| Crystal | Space group | Case | Functional | Result |
|---|---|---|---|---|
| Cd4Te3S | Pmm2 | - | r2SCAN+rVV10 | volume 32 Å³/atom |
| V3SnPb3KO12 | P-3 | - | r2SCAN meta-GGA | bulk modulus 39 GPa |
| CuPt8Cr2Mg | P4/mmm | - | r2SCAN meta-GGA | E_form -0.4 eV/atom |
| Nb2Zr3Ge3 | P63/mcm | - | r2SCAN meta-GGA | net magnetic moment μ 0.0 μ_B/atom |
| Be6W5O20(O2)2 | P-4 | - | r2SCAN meta-GGA | E_form -2.2 eV/atom |
| VFeLiO4 | Imma | - | r2SCAN+U | volume 10 Å³/atom |
| HfSc3C2 | P3m1 | - | r2SCAN meta-GGA | bulk modulus 99 GPa |
| GaAlN2 | Pna21 | - | r2SCAN meta-GGA | volume 11 Å³/atom |
| (100) defect chalcopyrite Al2CdS4 surface | - | - | r2SCAN meta-GGA | ionization energy 6.6 eV |
| BiAgCuY5 | Fmmm | neutral v_{Bi} center, bismuth-rich environment | GGA-PBEsol | defect formation enthalpy ΔH_f 3.5 eV |
| HgU2O16Se3 | P-1 | - | r2SCAN+rVV10 | bulk modulus 29 GPa |
| ordered Ta7Te3.5Se9.5 | R3 | - | r2SCAN meta-GGA | E_form -0.8 eV/atom |
| Na2S | Pnma | - | r2SCAN meta-GGA | net magnetic moment μ 0.0 μ_B/atom |
| NbScN2 | R-3m | - | GGA-PBEsol | calculated band gap E_g 0.0 eV |
| CdSHBr | P63mc | - | r2SCAN+rVV10 | G-modulus 9 GPa; Young's modulus of elasticity 24 GPa |
| TaTeCl3 | P2/c | - | r2SCAN meta-GGA | G-modulus 5 GPa; Young's modulus of elasticity 13 GPa |
| (011) Ga2Be7Cd31S40 surface | P1 | - | r2SCAN meta-GGA | surface energy σ 0.6 J m⁻² |
| Cr3MnO6 | P21 | - | r2SCAN+U | G-modulus 104 GPa; Young's modulus of elasticity 271 GPa |
| Mo4FeBa5O20 | I41/a | - | r2SCAN+U | volume 17 Å³/atom |
| Ga2Au2Cu7Pt4Ir | P2/m | - | r2SCAN meta-GGA | G-modulus 50 GPa; Young's modulus of elasticity 139 GPa |
| AgCr2F7 | Imma | - | r2SCAN meta-GGA | bulk modulus 48 GPa |
| La2CoO4 | I4/mmm | (105) surface | r2SCAN meta-GGA | surface energy σ 0.9 J m⁻² |
| (301) BiSn2Pt3Hf2Lu surface | C2221 | - | r2SCAN meta-GGA | surface energy σ 1.7 J m⁻² |
| Co2OsAl3 | P-3m1 | (10-13) surface | r2SCAN meta-GGA | vacuum work function 4.8 eV |